Ag3PS2Te2 [C2, monoclinic] by MACE-MPA-0 (machine-learned potential) (remark: doubtful: it relaxed to a cell whose proportions differ from the given one's by over 8%) -> GH 5.86 GPa, Hill-averaged Young's modulus 15.88 GPa, Poisson's ratio νH in the Hill approximation 0.355, longitudinal wave velocity of the polycrystalline aggregate 2.214 km/s, speed of sound (shear waves, polycrystal) 1.049 km/s, Debye temperature from elastic constants 118.2 K
NaLa2AgTe4 [P2/m, monoclinic] by GGA-PBEsol -> GH 14.33 GPa, Hill-averaged Young's modulus 38.41 GPa, Poisson's ratio νH in the Hill approximation 0.340, longitudinal wave velocity of the polycrystalline aggregate 3.118 km/s, speed of sound (shear waves, polycrystal) 1.535 km/s
Ag4Pt2GaSi [P-6m2] by PET-OMAD-S (machine-learned potential) -> GH 31.57 GPa, Hill-averaged Young's modulus 87.63 GPa, elastic stiffness constant C11 190.9 GPa, elastic stiffness constant C12 151.7 GPa, elastic stiffness constant C13 93.93 GPa, elastic stiffness constant C33 149.0 GPa
CuTlSSe [I212121] by PET-MAD-S 1.6 (machine-learned potential) -> GH 21.12 GPa, Hill-averaged Young's modulus 56.88 GPa, Poisson's ratio νH in the Hill approximation 0.346, longitudinal wave velocity of the polycrystalline aggregate 3.690 km/s, speed of sound (shear waves, polycrystal) 1.788 km/s, Debye temperature from elastic constants 208.0 K
CdZr2N [R3m, rhombohedral] by PET-OMat-S (machine-learned potential) -> GH 52.59 GPa, Hill-averaged Young's modulus 135.6 GPa, elastic stiffness constant C11 197.1 GPa, elastic stiffness constant C12 68.51 GPa, elastic stiffness constant C13 61.65 GPa, elastic stiffness constant C33 188.1 GPa
MgAl2Se4 [P-42m, tetragonal] by GGA-PBEsol -> GH 19.16 GPa, Hill-averaged Young's modulus 49.72 GPa, elastic stiffness constant C11 61.18 GPa, elastic stiffness constant C12 45.63 GPa, elastic stiffness constant C13 27.30 GPa, elastic stiffness constant C33 52.64 GPa
Cd2YPO6 [R-3, rhombohedral] by MACE-MPA-0 (machine-learned potential) -> GH 62.44 GPa, Hill-averaged Young's modulus 165.2 GPa, Poisson's ratio νH in the Hill approximation 0.323, longitudinal wave velocity of the polycrystalline aggregate 6.173 km/s, speed of sound (shear waves, polycrystal) 3.155 km/s, Debye temperature from elastic constants 464.0 K
RaPbSO6 [P312, trigonal] by PET-MAD-S 1.6 (machine-learned potential) -> GH 42.46 GPa, Hill-averaged Young's modulus 110.5 GPa, elastic stiffness constant C11 184.0 GPa, elastic stiffness constant C12 99.77 GPa, elastic stiffness constant C13 53.53 GPa, elastic stiffness constant C33 106.1 GPa
La2AgCd3 [P-6m2] by PET-OMAD-S (machine-learned potential) -> GH 24.92 GPa, Hill-averaged Young's modulus 64.87 GPa, Poisson's ratio νH in the Hill approximation 0.301, longitudinal wave velocity of the polycrystalline aggregate 3.283 km/s, speed of sound (shear waves, polycrystal) 1.750 km/s, Debye temperature from elastic constants 200.2 K
AlNbO4 [F-43m, cubic] by MACE-MPA-0 (machine-learned potential) -> GH 17.30 GPa, Hill-averaged Young's modulus 48.46 GPa, elastic stiffness constant C11 96.06 GPa, elastic stiffness constant C12 73.58 GPa, elastic stiffness constant C44 23.10 GPa, Poisson's ratio νH in the Hill approximation 0.400
HfZrGe2 [P4/mmm, tetragonal] by PET-OMAD-S (machine-learned potential) -> GH 54.71 GPa, Hill-averaged Young's modulus 141.8 GPa, elastic stiffness constant C11 186.8 GPa, elastic stiffness constant C12 132.2 GPa, elastic stiffness constant C13 28.54 GPa, elastic stiffness constant C33 291.9 GPa
Rb2SnTeO6 [R3] by SevenNet-l3i5 (machine-learned potential) -> GH 26.17 GPa, Hill-averaged Young's modulus 66.73 GPa, elastic stiffness constant C11 139.2 GPa, elastic stiffness constant C12 65.51 GPa, elastic stiffness constant C13 17.19 GPa, elastic stiffness constant C33 48.75 GPa
NaLiSeO4 [I-4, tetragonal] by GGA-PBEsol -> GH 9.98 GPa, Hill-averaged Young's modulus 27.16 GPa, elastic stiffness constant C11 49.77 GPa, elastic stiffness constant C12 28.14 GPa, elastic stiffness constant C13 27.31 GPa
MoRu2Ag [P4/mmm] by MACE-MPA-0 (machine-learned potential) -> GH 60.85 GPa, Hill-averaged Young's modulus 162.7 GPa, elastic stiffness constant C11 250.3 GPa, elastic stiffness constant C12 92.69 GPa, elastic stiffness constant C13 145.5 GPa, elastic stiffness constant C33 235.4 GPa
NbWRuC3 [Amm2, orthorhombic] by PET-MAD-S 1.6 (machine-learned potential) -> GH 162.1 GPa, Hill-averaged Young's modulus 405.5 GPa, Poisson's ratio νH in the Hill approximation 0.251, longitudinal wave velocity of the polycrystalline aggregate 6.701 km/s, speed of sound (shear waves, polycrystal) 3.865 km/s, Debye temperature from elastic constants 582.5 K
TiSi2C3 [P3m1, trigonal] by PET-OMat-S (machine-learned potential) -> GH 85.42 GPa, Hill-averaged Young's modulus 221.9 GPa, elastic stiffness constant C11 364.5 GPa, elastic stiffness constant C12 100.5 GPa, elastic stiffness constant C13 81.28 GPa, elastic stiffness constant C33 399.4 GPa